* rhombohedral La2PbSnO6 (R-3, No. 148): HSE06@PBE computed band gap 3.75 eV